## gas-phase conversion of W(CH3)5F to W(CH3)4F2 via protonolysis by HF with release of CH4
ωB97M-V//ωB97X-D3(BJ) results
remark: this method missed its lab check on activation energies
activation enthalpy ΔH‡ at 298 K for the singlet pathway from isolated reactants: 15.2 kJ/mol

## the gas-phase abstraction Al(CH3)3 + O → Al(CH2)(CH3)2 + OH
CCSD(T)//ωB97X-D3(BJ) results
remark: the same calculation in ωB97M-V missed its lab check on activation energies; the saddle lies below the separated products
ΔH‡ (298 K, triplet path, vs. separated reactants): -102.4 kJ/mol

## the gas-phase reaction MoH2Cp2 + Si(OCH3)(OSiH3)3 → MoH(CH3O)Cp2 + SiH(OSiH3)3, second reactant: a molecular model of a methoxy group; surface modeled: silica
PW6B95-D3(BJ)//ωB97X-D3(BJ) results
remark: not checked against measurements
activation enthalpy ΔH‡ at 298 K for the singlet pathway from isolated reactants: 162.1 kJ/mol

## gas-phase oxidative addition Cu(hfac) + SiH2Cl2 → Cu(SiH2Cl)(hfac)Cl, hfac: hexafluoroacetylacetonate
ωB97M-V//ωB97X-D3(BJ) results
remark: this method missed its lab check on activation energies
ΔH‡ (298 K, triplet path, vs. separated reactants): 195.2 kJ/mol

## oxidative addition step from Ru(dmbd)(CO)2 and HF to RuH(dmbd)F(CO)2 (gas phase), dmbd: 2,3-dimethylbutadiene
PBE0-D3(BJ)//ωB97X-D3(BJ) results
remark: the same calculation in ωB97M-V missed its lab check on activation energies; part of the path wasn't followed, so the barrier may be higher
activation enthalpy ΔH‡ at 298 K for the singlet pathway from isolated reactants: 79.7 kJ/mol

## gas-phase protolysis Ru(CH3)Cp(CO)2 + CH3CH2OH → Ru(CH3CH2O)Cp(CO)2 + CH4
r²SCAN-D4//ωB97X-D3(BJ) results
remark: the same calculation in ωB97M-V missed its lab check on activation energies
activation enthalpy ΔH‡ at 298 K for the singlet pathway from isolated reactants: 173.0 kJ/mol

## silylation channel of the gas-phase WO2Cl2 + Si2Cl6 reaction leading to WO2(SiCl3)Cl + SiCl4
PBE0-D3(BJ)//ωB97X-D3(BJ) results
remark: not checked against measurements
activation enthalpy ΔH‡ at 298 K for the singlet pathway from isolated reactants: 220.4 kJ/mol

## gas-phase protolysis Ti(N(CH3)2)3Cp + N2H4 → Ti(N(CH3)2)3(NH2NH) + CpH
ωB97M-V//ωB97X-D3(BJ) results
remark: this method missed its lab check on activation energies; part of the path wasn't followed, so the barrier may be higher
activation enthalpy ΔH‡ at 298 K for the singlet pathway from isolated reactants: 85.7 kJ/mol

## gas-phase ligand exchange Ti(N(CH3)2)2Cl2 + SiH3N(CH3)2 → Ti(N(CH3)2)3Cl + SiH3Cl
PW6B95-D3(BJ)//ωB97X-D3(BJ) results
remark: not checked against measurements
activation enthalpy ΔH‡ at 298 K for the singlet pathway from isolated reactants: 47.5 kJ/mol

## the gas-phase protolysis W(OH)3Cl3 + H2O → W(OH)4Cl2 + HCl
PBE0-D3(BJ)//ωB97X-D3(BJ) results
remark: the same calculation in ωB97M-V missed its lab check on activation energies; a lower saddle may exist
activation enthalpy ΔH‡ at 298 K for the singlet pathway from isolated reactants: 50.1 kJ/mol

## the gas-phase silylation InF3 + Si2Cl6 → In(SiCl3)F2 + SiCl3F
r²SCAN-D4//ωB97X-D3(BJ) results
remark: not checked against measurements
activation enthalpy ΔH‡ at 298 K for the singlet pathway from isolated reactants: 11.3 kJ/mol

## gas-phase reaction SiH2(CH3)(N(CH3)2) + SiH4 → SiH3N(CH3)2 + SiH3CH3
ωB97M-V//ωB97X-D3(BJ) results
remark: not checked against measurements
activation enthalpy ΔH‡ at 298 K for the singlet pathway from isolated reactants: 258.9 kJ/mol